InZr<sub>2</sub>Te<sub>3</sub> (space group P-3m1, no. 164); PET-OMat-S (machine-learned potential); incompressibility: 41 GPa
RbCOF<sub>3</sub> (space group P2<sub>1</sub>/c, no. 14); PBE+D3(BJ) (remark: doubtful: it includes the strain energy of another functional's geometry); formation energy per atom: -2.04 eV per atom
TaSe<sub>2</sub>, 2D sheet, +1% biaxial strain in its plane; PET-OMat-S (machine-learned potential); elastic strain energy: 3.040 meV per atom; mean normal membrane stress (tension positive): 1.304 N/m
VWN<sub>2</sub> (space group P3m1, no. 156); MACE-MPA-0 (machine-learned potential) (remark: without LO-TO splitting); maximum zone-center phonon frequency (no LO-TO splitting): 501 1/cm
WSSe (space group P-6m2, no. 187); DFT-LDA; formation energy per atom: -0.80 eV per atom
Sn<sub>2</sub>Rb<sub>2</sub>O<sub>5</sub> (space group P4/mmm, no. 123); GGA-PBEsol; atomic volume: 16.2 Å³ per atom
CdI2-type SnSe<sub>2</sub>, -1.2% biaxial strain in the (0001) plane; revPBE+D3(BJ) (remark: without LO-TO splitting); maximum zone-center phonon frequency (no LO-TO splitting): 253 1/cm
CuSnO<sub>2</sub>, 2D sheet, +4.5% uniaxial strain in its plane, at right angles to a shortest lattice vector; SevenNet-l3i5 (machine-learned potential); elastic strain energy: 10.02 meV per atom; uniaxial membrane stress (negative in compression): 1.895 N/m